r²SCAN with HSE06 band edges predicts that interstitial Na in InAl3As4 (space group P-43m) (an ordered alloy) (remark: a lower state may be missing) has a highest thermodynamically stable charge state of 1 e and a lowest stable defect charge state of 0.00 e.
DD-RSH-CAM predicts that substitutional vanadium on the Pb site in ordered PbZr₀.₅Ti₀.₅O₃ (space group R3m) (on the 3a site with 9 O neighbours at a mean 2.77 Å) (remark: a charge may not be stable; a further charge may be stable; this method missed its lab check) has a highest thermodynamically stable charge state of 3 e and a lowest stable defect charge state of -3 e.
DD-RSH-CAM gives substitutional Li on the Al site in ordered Ga₀.₁₂₅Al₀.₈₇₅N (space group Cm) (an ordered alloy, on the 2a site with 4 N neighbours at a mean 1.90 Å) (remark: a lower state may be missing; a further charge may be stable) a highest thermodynamically stable charge state of 4 e and a lowest stable defect charge state of -2 e.
HSE06 predicts that a H interstitial in sphalerite (ZnS) has a highest thermodynamically stable charge state of 1 e and a lowest stable defect charge state of -1 e.
r²SCAN+rVV10 with HSE06 band edges predicts that Y on Mg's site in Mg3CdTe4 (space group P-43m) (an ordered alloy) (remark: the carriers may be the host's own; a further charge may be stable; this method missed its lab check) has a highest thermodynamically stable charge state of 1 e.
r²SCAN with HSE06 band edges predicts that substitutional Bi on the Al site in Al₇BN₈ (space group Cm) (an ordered alloy, on the 4b site with 4 N neighbours at a mean 1.88 Å) has a highest thermodynamically stable charge state of 2 e.
r²SCAN with HSE06 band edges predicts that substitutional Ba on the B site in c-BAs (remark: this method missed its lab check) has a highest thermodynamically stable charge state of 1 e and a lowest stable defect charge state of -1 e.
DD-RSH-CAM gives substitutional Na on the Dy site in cubic Dy₂O₃ (on the 8a site with 6 O neighbours at a mean 2.28 Å) (remark: a further charge may be stable) a highest thermodynamically stable charge state of 3 e and a lowest stable defect charge state of -2 e.
r²SCAN with HSE06 band edges predicts that substitutional P on the O site in rhombohedral TiBaO₃ (space group R3m) (remark: this method missed its lab check) has a highest thermodynamically stable charge state of 7 e and a lowest stable defect charge state of -1 e.
HSE06 predicts that N on Te's site in Bi3SbTe6 (space group R-3m) (an ordered alloy, on the 6c site with 3 Bi neighbours at a mean 3.07 Å) (remark: a lower state may be missing; this method missed its lab check) has a highest thermodynamically stable charge state of 0.00 e and a lowest stable defect charge state of -1 e.
DD-RSH-CAM predicts that substitutional Rh on the Al site in ordered Ga₀.₂₅Al₀.₇₅P (space group P-43m) (an ordered alloy) (remark: a charge may not be stable) has a highest thermodynamically stable charge state of 2 e and a lowest stable defect charge state of -2 e.
r²SCAN with HSE06 band edges gives an Au interstitial in 3C-SiC (space group F-43m) (remark: a lower state may be missing; the guest may have taken a host atom's site; a further charge may be stable) a highest thermodynamically stable charge state of 2 e.
DD-RSH-CAM predicts that interstitial As in ferroelectric LiTaO3 (space group R3c) (remark: a lower state may be missing; the guest may have taken a host atom's site; this method missed its lab check) has a highest thermodynamically stable charge state of 5 e.
r²SCAN with HSE06 band edges gives interstitial Pt in cubic Sc2O3 (space group Ia-3) (remark: a further charge may be stable; a lower state may be missing) a highest thermodynamically stable charge state of 4 e.
DD-RSH-CAM predicts that Mo on Al's site in InAlP2 (space group P-4m2) has a highest thermodynamically stable charge state of 1 e and a lowest stable defect charge state of -1 e.
r²SCAN with HSE06 band edges predicts that substitutional W on the C site in Si₂CN₄ (space group Aea2) (remark: a further charge may be stable) has a highest thermodynamically stable charge state of 2 e.
HSE06 predicts that Si on Ga's site in luzonite Ga3AlAs4 (space group P-43m) (an ordered alloy) (remark: this method missed its lab check) has a highest thermodynamically stable charge state of 1 e and a lowest stable defect charge state of 0.00 e.
DD-RSH-CAM gives interstitial Na in rhombohedral Bi2Se3 (space group R-3m) (remark: a lower state may be missing; this method missed its lab check) a highest thermodynamically stable charge state of 1 e and a lowest stable defect charge state of 0.00 e.
DD-RSH-CAM predicts that Er on Mg's site in MgZn3Se4 (space group P-43m) (an ordered alloy) (remark: this method missed its lab check) has a highest thermodynamically stable charge state of 1 e and a lowest stable defect charge state of 0.00 e.
r²SCAN with HSE06 band edges predicts that Br on As's site in Ga7AlAs8 (space group F-43m) (an ordered alloy, on the 16e site with 4 Ga neighbours at a mean 2.46 Å) (remark: a further charge may be stable) has a highest thermodynamically stable charge state of 2 e and a lowest stable defect charge state of 0.00 e.
DD-RSH-CAM predicts that substitutional Ir on the B site in c-BN has a highest thermodynamically stable charge state of 2 e and a lowest stable defect charge state of -2 e.
r²SCAN with HSE06 band edges predicts that a K interstitial in alpha-quartz GeO₂ (space group P3₁21) (remark: a lower state may be missing; a further charge may be stable) has a highest thermodynamically stable charge state of 1 e and a lowest stable defect charge state of 0.00 e.
HSE06 gives substitutional Au on the Cd site in wurtzite CdSe (space group P6₃mc) (remark: a further charge may be stable) a highest thermodynamically stable charge state of 0.00 e and a lowest stable defect charge state of -1 e.
r²SCAN with HSE06 band edges gives a Co interstitial in hafnon (HfSiO₄) (remark: a lower state may be missing; a further charge may be stable) a highest thermodynamically stable charge state of 3 e and a lowest stable defect charge state of -3 e.